Calculated properties

formula; case; method; remark; result
rupture of the Si–N bond of Si(OH)3-NH2 (a molecular model of silicon nitride) by the HF2⁻ anion together with the NH4⁺ cation in water; associative mechanism, 3 additional explicit waters, preformed etchant complex at 1 mol/L; ωB97M-V/SMD//B3LYP-D4; this method missed its lab check; "Eel(reactant complex) − Eel(separated reactants) -69.4 kJ/mol; Eel(TS1, Si-F formation) − Eel(separated reactants) -53.5 kJ/mol; electronic energy change on forming the intermediate adduct from the isolated reactants -118.1 kJ/mol; electronic energy of TS2 (Si-N bond cleavage) relative to the separated reactants -83.4 kJ/mol; electronic energy of the post-reactive complex measured from the reactants at infinite separation -111.2 kJ/mol"
the aqueous cleavage of the Si-O bond of Si(CH2NH2)(OH)2-OSiH3 (a cluster model of a low-k film or a silane's monolayer) by HF2⁻; 3 further explicit waters, etchant at 1 mol/L, associative path; ωB97M-V/SMD//B3LYP-D4; this method missed its lab check; "Eel(reactant complex) − Eel(separated reactants) -113.5 kJ/mol; Eel(TS1, Si-F formation) − Eel(separated reactants) -89.8 kJ/mol; electronic energy change on forming the intermediate adduct from the isolated reactants -112.1 kJ/mol; electronic energy of TS2 (Si-O bond cleavage) relative to the separated reactants -67.1 kJ/mol; electronic energy of the post-reactive complex measured from the reactants at infinite separation -95.2 kJ/mol"
oxidative attack of HO2⁻ on the Si–Si bond of the Si(OH)3–SiH3 cluster model of Si in water; no additional explicit water molecules, 1 M etchant, stepwise oxidation; ωB97M-V/SMD//B3LYP-D4; "this method missed its lab check; with so few waters the separated reactants lie too high, so the etchant seems too reactive"; "Eel(reactant complex) − Eel(separated reactants) -76.9 kJ/mol; Eel(TS1) − Eel(separated reactants) for Si–O bond formation with H transfer -52.4 kJ/mol; electronic energy change on forming the intermediate adduct from the isolated reactants -84.9 kJ/mol; electronic energy of the second transition state relative to the separated reactants (Si-O forms, Si-Si breaks, O-O breaks and H transfer) -55.2 kJ/mol; electronic energy of the post-reactive complex measured from the reactants at infinite separation -624.0 kJ/mol"
the aqueous cleavage of the Si-Si bond of Si(OH)-Si under the dimer of a nine-atom cage cut from Si(100) and capped with H (a cluster model of silicon) by water; 3 further explicit waters, in pure water, direct path with no adduct; ωB97M-V/SMD//B3LYP-D4; this method missed its lab check; "Eel(reactant complex) − Eel(separated reactants) -36.4 kJ/mol; electronic energy of the first transition state relative to the separated reactants (Si-O forms, Si-Si breaks and H transfer) 40.8 kJ/mol; electronic energy of the post-cleavage intermediate (new group on the central atom) minus the sum of the electronic energies of the isolated reactants 32.2 kJ/mol; ΔE(TS2, 2 H transfers) relative to separated reactants 51.0 kJ/mol; electronic energy of the post-reactive complex measured from the reactants at infinite separation -116.4 kJ/mol"
wet chemical oxidation of the In-P bond in InP (cluster model In(OH)2(H2O)-PH2) by aqueous Br2; 3 further explicit waters, etchant at 1 mol/L; ωB97M-V/SMD//B3LYP-D4; "this method missed its lab check; includes the metal's uptake of water; the metal may hold too few waters"; "Eel(reactant complex) − Eel(separated reactants) -63.0 kJ/mol; electronic energy of the post-reactive complex measured from the reactants at infinite separation -376.8 kJ/mol"
breaking of the Si–N bond by an aqueous OH⁻ ion in a Si(OSiH3)3-NHSiH3 cluster representing silicon oxynitride; 1 M etchant, 3 more waters treated explicitly, associative channel; ωB97M-V/SMD//B3LYP-D4; this method missed its lab check; "Eel(reactant complex) − Eel(separated reactants) -35.0 kJ/mol; Eel(TS1, Si-O formation) − Eel(separated reactants) -41.4 kJ/mol; ΔE_elec of the first intermediate (adduct) vs. separated reactants -97.8 kJ/mol; ΔE(TS2, H transfer) relative to separated reactants -46.7 kJ/mol; Eel(INT2, adduct) − Eel(separated reactants) -59.8 kJ/mol; ΔEel(TS3, Si–N cleavage + H transfer) vs. separated reactants -53.1 kJ/mol"
Si–N bond scission in aqueous Si(OH)3-N(CH3)2, a molecular model of SiCN, by H2O with the aid of H3PO4; 1 M etchant, 3 more waters treated explicitly, associative channel; ωB97M-V/SMD//B3LYP-D4; this method missed its lab check; "Eel(reactant complex) − Eel(separated reactants) -98.1 kJ/mol; Eel(TS1, Si-O formation) − Eel(separated reactants) -91.3 kJ/mol; ΔE_elec of the first intermediate (adduct) vs. separated reactants -96.7 kJ/mol; ΔE(TS2, H transfer) relative to separated reactants -90.4 kJ/mol; Eel(INT2, adduct) − Eel(separated reactants) -100.0 kJ/mol; ΔEel(TS3, Si–N cleavage + H transfer) vs. separated reactants -78.1 kJ/mol"
hydrolytic cleavage of the Si–F bond in Si(OH)3-F in liquid water; in neat water with 3 additional explicit waters, associative route; ωB97M-V/SMD//B3LYP-D4; this method missed its lab check; "Eel(reactant complex) − Eel(separated reactants) -42.4 kJ/mol; electronic energy of the first transition structure (Si–O formation accompanied by 2 H transfers) measured from the reactants at infinite separation 7.4 kJ/mol; electronic energy change on forming the intermediate adduct from the isolated reactants -15.7 kJ/mol; electronic energy of TS2 (Si-F bond cleavage) relative to the separated reactants 16.9 kJ/mol; electronic energy of the post-reactive complex measured from the reactants at infinite separation -15.8 kJ/mol"
aqueous cleavage of the Si-Si bond of SiH2(OH)-SiH2CH3 (a cluster model of carbon-doped silicon) by HF; 1 M etchant, 3 more waters treated explicitly, associative channel; ωB97M-V/SMD//B3LYP-D4; this method missed its lab check; "Eel(reactant complex) − Eel(separated reactants) -31.3 kJ/mol; electronic energy of the first transition structure (Si–F formation accompanied by 2 H transfers) measured from the reactants at infinite separation 2.2 kJ/mol; electronic energy change on forming the intermediate adduct from the isolated reactants -1.7 kJ/mol; electronic energy of the second transition state relative to the separated reactants (Si-Si breaks and H transfer) 52.2 kJ/mol; electronic energy of the post-reactive complex measured from the reactants at infinite separation -151.8 kJ/mol"
Si–H bond cleavage in SiH(SiH3)2-H (Si cluster model) by H2O in aqueous solution; 1 further explicit water, in pure water, direct path with no adduct; ωB97M-V/SMD//B3LYP-D4; this method missed its lab check; "Eel(reactant complex) − Eel(separated reactants) -14.3 kJ/mol; electronic energy of the transition state relative to the separated reactants (Si-O forms, Si-H breaks and 2 H transfers) 126.5 kJ/mol; electronic energy of the post-reactive complex measured from the reactants at infinite separation -42.2 kJ/mol"
aqueous Si(OH)3-OSiH3 + HF reaction (Si–O cleavage, SiO2 cluster model); no further explicit waters, etchant at 1 mol/L, associative path; ωB97M-V/SMD//B3LYP-D4; this method missed its lab check; "Eel(reactant complex) − Eel(separated reactants) -27.8 kJ/mol; Eel(TS1) − Eel(separated reactants) for Si–F bond formation with H transfer 51.0 kJ/mol; electronic energy change on forming the intermediate adduct from the isolated reactants -45.1 kJ/mol; electronic energy of TS2 (Si-O bond cleavage and H transfer) relative to the separated reactants 51.9 kJ/mol; electronic energy of the post-reactive complex measured from the reactants at infinite separation -43.9 kJ/mol"
aqueous cleavage of the Hf-O bond of Hf(OH)3-OZr(OH)3 (a cluster model of doped or mixed HfO2) by H3PO4; pathway with the entering group first bound to the metal, at 1 M etchant with 3 more explicit waters; ωB97M-V/SMD//B3LYP-D4; "this method missed its lab check; includes the metal's uptake of water; the metal may hold too few waters; forms with a further bridge, which can be much lower, were left out"; "Eel(reactant complex) − Eel(separated reactants) -147.7 kJ/mol; Eel(TS1, Hf-O formation) − Eel(separated reactants) -154.4 kJ/mol; ΔEel(INT1, bond intact, new non-aqua ligand on the metal) vs. separated reactants -216.1 kJ/mol; ΔE(TS2, H transfer) relative to separated reactants -181.8 kJ/mol; Eel(INT2) − Eel(separated reactants) with the bond intact and a new non-H2O ligand on the metal -213.4 kJ/mol; electronic energy change from the separated reactants to the third transition state, in which a new Hf–O bond is formed -197.2 kJ/mol"
oxidative attack of the HO2⁻ ion in water on the Si–Si bond of Si(OH)2-Si at a (100)-type edge of the hydrogen-terminated Si10 cage model of silicon; 3 additional explicit water molecules, 1 M etchant, stepwise oxidation; ωB97M-V/SMD//B3LYP-D4; this method missed its lab check; "Eel(reactant complex) − Eel(separated reactants) -87.9 kJ/mol; Eel(TS1, Si-O formation) − Eel(separated reactants) -52.7 kJ/mol; electronic energy change on forming the intermediate adduct from the isolated reactants -82.3 kJ/mol; electronic energy of the second transition state relative to the separated reactants (Si-O forms, Si-Si breaks, O-O breaks and H transfer) -62.4 kJ/mol; electronic energy of the post-reactive complex measured from the reactants at infinite separation -595.8 kJ/mol"
aqueous cleavage of the Si-O bond of Si(OH)3-OCH3 (a cluster model of deposited SiO2) by HF with H3O⁺; associative mechanism, 3 additional explicit waters, preformed etchant complex at 1 mol/L; ωB97M-V/SMD//B3LYP-D4; this method missed its lab check; "Eel(reactant complex) − Eel(separated reactants) -46.5 kJ/mol; electronic energy of the first transition structure (Si–F formation accompanied by 3 H transfers) measured from the reactants at infinite separation -14.2 kJ/mol; electronic energy change on forming the intermediate adduct from the isolated reactants -72.0 kJ/mol; electronic energy of TS2 (Si-O bond cleavage) relative to the separated reactants -54.3 kJ/mol; electronic energy of the post-reactive complex measured from the reactants at infinite separation -87.4 kJ/mol"
oxidation of the Si-Si bond in the silicon cluster model Si(OH)3-SiH3 by H2O2 in aqueous solution; no additional explicit water molecules, 1 M etchant, stepwise oxidation; ωB97M-V/SMD//B3LYP-D4; this method missed its lab check; "Eel(reactant complex) − Eel(separated reactants) -24.1 kJ/mol; Eel(TS1) − Eel(separated reactants) for Si–O bond formation with H transfer 76.4 kJ/mol; electronic energy change on forming the intermediate adduct from the isolated reactants 25.8 kJ/mol; electronic energy of the second transition state relative to the separated reactants (Si-O forms, Si-Si breaks, O-O breaks and H transfer) 54.8 kJ/mol; electronic energy of the post-reactive complex measured from the reactants at infinite separation -585.1 kJ/mol"
aqueous cleavage of the Si-Si bond of Si(OSiH3)3-SiH3 (a cluster model of silicon under its native oxide) by water; in neat water with 3 additional explicit waters, associative route; ωB97M-V/SMD//B3LYP-D4; this method missed its lab check; "Eel(reactant complex) − Eel(separated reactants) -26.2 kJ/mol; electronic energy of the first transition structure (Si–O formation accompanied by 2 H transfers) measured from the reactants at infinite separation 36.1 kJ/mol; ΔE_elec of the first intermediate (adduct) vs. separated reactants 20.8 kJ/mol; ΔE(TS2, H transfer) relative to separated reactants 29.5 kJ/mol; Eel(INT2, adduct) − Eel(separated reactants) 22.3 kJ/mol; electronic energy of the third transition state relative to the separated reactants (Si-Si breaks and H transfer) 60.6 kJ/mol"